Formula	Space group	System	Method	Remark	Result
LaAgTi₂O₆ (lanthanum silver titanium oxide)	P4/mmm, #123	(001) biaxial strain, ε = +2.4%	PBE	doubtful	mh* (harmonic average over directions) 1.708 m_0
Na₂PdC₂ (sodium palladium carbide)	P3̄m1, #164	(0001) biaxial strain, ε = +1.2%	GLLB-SC	doubtful	mh* (harmonic average over directions) 0.810 m_0
Y₂InGaO₆ (yttrium indium gallium oxide)	P3̄m1, #164	-	PBEsol	doubtful	mh* (harmonic average over directions) 4.286 m_0
SrCaTi₂O₆ (strontium calcium titanium oxide)	P4/mmm, #123	-	PBE	doubtful	mh* (harmonic average over directions) 1.179 m_0
PtTe2	-	sheet	PBEsol	-	mh* (harmonic average over directions) 0.458 m_0
Pb2HfSnO6	Amm2	-	PBEsol	-	mh* (harmonic average over directions) 0.628 m_0
monoclinic ZrO2	P21/c	-	r²SCAN+rVV10	doubtful	mh* (harmonic average over directions) 2.892 m_0
Bi₂BrICl₄	-	free-standing 2D crystal, +1% in-plane biaxial strain	GLLB-SC	-	mh* (harmonic average over directions) 3.931 m_0
Zn₃CdSn₂O₈ (zinc cadmium tin oxide)	Pm, #6	-2.4% [001] uniaxial strain	AM05	-	mh* (harmonic average over directions) 1.296 m_0
BST 50/50 (BaSrTi₂O₆)	Fm3̄m, #225	-0.75% [111] uniaxial strain	PBEsol	doubtful	mh* (harmonic average over directions) 1.132 m_0
Mg₂InAl₃O₈ (magnesium indium aluminum oxide)	Cm, #8	under biaxial strain of -2.4% in the (100) plane, other dimensions fixed	PBEsol	-	mh* (harmonic average over directions) 3.711 m_0; strain energy 17.99 meV per atom; average in-plane normal stress (+ tensile, − compressive) -11.71 GPa
dilithium carbonate (Li₂CO₃)	C2/m, #12	-	mBJ	doubtful	mh* (harmonic average over directions) 3.506 m_0
InGaAl₂P₄ (indium gallium aluminum phosphide)	P4̄m2, #115	-	PBE	-	mh* (harmonic average over directions) 0.264 m_0
TaNb₂VO₁₀ (tantalum niobium vanadium oxide)	Pm, #6	+2% [010] uniaxial strain	PBEsol+U	doubtful: the differences between the cells may be largely numerical noise or rounding	mh* (harmonic average over directions) 2.441 m_0
In₃GaSe₃S	P3m1, #156	(0001) biaxial strain, ε = -1.5%	PBE+D3	-	mh* (harmonic average over directions) 0.218 m_0
SrCaO2	P-6m2	-1% uniaxial strain along [1-100]	PBEsol	-	mh* (harmonic average over directions) 0.772 m_0; strain energy 0.727 meV per atom; uniaxial stress (tension positive) -1.399 GPa
Mg₅Zn₂S₇ (magnesium zinc sulfide)	Immm, #71	-	rSCAN	doubtful	mh* (harmonic average over directions) 0.636 m_0
ZrTi₃O₈ (zirconium titanium oxide)	Immm, #71	under biaxial strain of +2% in the (001) plane, other dimensions fixed	PBE	-	mh* (harmonic average over directions) 2.314 m_0
Be₂BVO₆	R3, #146	-	PBEsol	-	mh* (harmonic average over directions) 1.811 m_0
InGaN₂ (indium gallium nitride)	P3m1, #156	+1.5% [11̄00] uniaxial strain	r2SCAN	-	mh* (harmonic average over directions) 0.237 m_0; strain energy 1.845 meV per atom; uniaxial stress (tension positive) 3.045 GPa
NaBaHfBiO₆	F4̄3m, #216	-2.25% [110] uniaxial strain	r2SCAN	doubtful	mh* (harmonic average over directions) 1.462 m_0
Ga5P2As2Sb	Imm2	-	LDA	-	mh* (harmonic average over directions) 0.101 m_0
Sr2HfTiO6	Pmm2	+2.25% uniaxial strain along [100]	PBEsol	doubtful	mh* (harmonic average over directions) 1.299 m_0
WMo₃S₈ (tungsten molybdenum sulfide)	Imm2, #44	(010) biaxial strain, ε = +1.2%	GFN1-xTB (tight binding)	doubtful: it relaxed to a cell whose proportions differ from the given one's by over 8%	mh* (harmonic average over directions) 0.891 m_0; strain energy 3.088 meV per atom; average in-plane normal stress (+ tensile, − compressive) 2.302 GPa